1. SrMn(BO3)2 (R-3): r2SCAN+U shear elastic modulus 58.3 GPa, Young's modulus E 151 GPa, Poisson's ratio σ 0.30, crystallographic density Dx 3.97 g cm⁻³, bulk modulus B 116 GPa, universal anisotropy index A^U 2.5
2. BaSr3Ir (P21): r2SCAN+rVV10 shear elastic modulus 9.8 GPa, Young's modulus E 24.2 GPa, Poisson's ratio σ 0.24, crystallographic density Dx 4.33 g cm⁻³, bulk modulus B 15.1 GPa, universal anisotropy index A^U 0.21
3. Cs8In2O7 (P21/c): r2SCAN+rVV10 shear elastic modulus 12.8 GPa, Young's modulus E 34.2 GPa, Poisson's ratio σ 0.34, crystallographic density Dx 5.34 g cm⁻³, bulk modulus B 34.3 GPa, universal anisotropy index A^U 0.52
4. SrMgTiPt2 (I-4m2): DFT-r2SCAN shear elastic modulus 29.2 GPa, Young's modulus E 79.4 GPa, Poisson's ratio σ 0.36, crystallographic density Dx 8.64 g cm⁻³, bulk modulus B 93.2 GPa, universal anisotropy index A^U 0.19